We ran r²SCAN+rVV10 on a (101)-oriented nitryl fluoride surface [#41] and found that its E_surf is 0.0 J m⁻².
We ran r²SCAN on B8 Ca1 O16 Sr3 [#32] and found that its mean atomic volume is 12 A^3/atom.
We ran perturbation theory (r²SCAN) on Au3 Bi4 La3 [#220] (temperature: 300, bands: hse06, carriers: holes, doping: 19) and found that its ε∞ used in AMSET is 28.4.
When Ti2C [P42/mnm] (gap: HSE06, wavelength: 248, period: 100, width: 30, height: 150) is calculated with Meep, on r²SCAN, the extinction ratio of the wire-grid polariser at a wavelength of 248 nm is 36.3 dB and the optical transmission through the wire-grid polarizer (WGP) at 248 nm is 44 %.
We ran r²SCAN on ordered YSe₀.₂S₀.₈ [#87] and found that its magnetization M is 0.0 Bohr magnetons per atom.
When Ba2Hf2Si3O12 [P212121] is calculated with r²SCAN, the bulk modulus B is 76 GPa.
We ran r²SCAN+rVV10 on Mo1 Se1 Te1 [#6] and found that its ρ_calc is 7.10 g/cm3, its decomposition energy ΔEd (compound minus competing phases) is 18 meV/atom and its atomization energy per atom is 4.25 eV atom⁻¹.
We ran r²SCAN+rVV10 on CdZn3(CN2)4 [C2] and found that its mean atomic volume is 12 A^3/atom.
When Cu5 Sc3 Se7 [#143] (temperature: 300) is calculated with r²SCAN+rVV10, the largest eigenvalue of κ_lat (r2SCAN, phonon BTE, T = 300 K) is 1.09 W/(m·K), the average LTC at 300 K excluding isotope scattering, from r2SCAN Boltzmann transport calculations is 1.04 W/(m·K), the τ_4ph⁻¹/τ_tot⁻¹ for heat-carrying modes (r2SCAN-BTE, T = 300 K) is 16.1 %, the MFP below which phonons contribute 50% of κ_lat at 300 K (r²SCAN, BTE) is 24.6 nm, the BTE-calculated LTC along the a axis at 300 K using r2SCAN is 1.09 W/(m·K) and the κph(300 K) parallel to b from the Peierls–Boltzmann equation at the r²SCAN level is 1.09 W/(m·K).
We ran r²SCAN on Bi1 Cs2 Sb1 [#19] and found that its G-modulus is 5 GPa and its elastic modulus is 13 GPa.
When Er2 S5 Sn1 [#44] is calculated with r²SCAN, the ρ_calc is 4.95 g/cm3 and the decomposition energy ΔEd (compound minus competing phases) is 33 meV/atom.
We ran HSE06 on Bi1 F3 H8 N2 Pb2 Te3 [#160] and found that its calculated VBM–CBM gap is 1.7 eV.
When barium orthotellurate [#87] is calculated with r²SCAN, the mean atomic volume is 17 A^3/atom.
We ran r²SCAN on Ba1 O12 Sr3 Ti4 [#107] and found that its ρ_calc is 5.34 g/cm3, its decomposition energy ΔEd (compound minus competing phases) is 5 meV/atom and its atomization energy per atom is 6.45 eV atom⁻¹.
When a (110)-oriented orthorhombic sodium tantalate surface [#62] is calculated with r²SCAN, the IP is 5.6 eV.
We ran r²SCAN+rVV10 on Sb1 Ta2 Te6 Ti1 [#42] and found that its G-modulus is 70 GPa and its elastic modulus is 170 GPa.
When Ba2 Cu1 O6 U1 [#87] (temperature: 300) is calculated with r²SCAN+U (remark: without scattering by spins), the largest eigenvalue of κ_lat (r2SCAN+U, phonon BTE, T = 300 K) is 2.30 W/(m·K), the directionally averaged isotopically pure lattice thermal conductivity κ_lat at 300 K from the Boltzmann transport equation with r²SCAN+U is 2.17 W/(m·K), the κL along a at 300 K (BTE, r2SCAN+U) is 2.30 W/(m·K), the b-axis κL at 300 K from the phonon BTE with r2SCAN+U is 2.30 W/(m·K) and the lattice thermal conductivity along the c axis at 300 K (BTE, r2SCAN+U) is 1.88 W/(m·K).
When Ge5 Nb19 [#147] is calculated with r²SCAN, the mean atomic volume is 17 A^3/atom.
When cadmium metavanadate [#12] is calculated with r²SCAN, the G-modulus is 29 GPa and the elastic modulus is 70 GPa.
We ran HSE06 on K2NbSbO6 [Fm-3m] and found that its mean atomic volume is 12 A^3/atom.
We ran r²SCAN+rVV10 on Mo1 S2 Se2 W1 [#6] and found that its formation enthalpy is -0.8 eV atom⁻¹.
We ran GGA-PBEsol on Al3 Cu1 Sr1 Zn1 [#187] and found that its G-modulus is 47 GPa and its elastic modulus is 116 GPa.
We ran Eliashberg theory (on r²SCAN's linear response, with PBEsol's spin-orbit correction) on ordered Hf₀.₇₅Ti₀.₂₅N [#166] and found that its ξ0 (clean limit, r2SCAN + any SOC correction) is 47 nm, its λ⟨ω²⟩ (r2SCAN, with any SOC correction) is 1108 meV² and its r2SCAN logarithmically averaged phonon energy ħω_log, with the spin-orbit coupling correction if any is 24.8 meV.
We ran GGA-PBEsol on Ti3Ru3AsP2 [P3] and found that its logarithmically averaged phonon energy ħω_log is 12.1 meV, its clean-limit London penetration depth is 142 nm, its clean-limit coherence length is 4 nm, its Fermi-surface variation of the superconducting energy gap Δ is 40 % and its λ⟨ω²⟩ is 478 meV².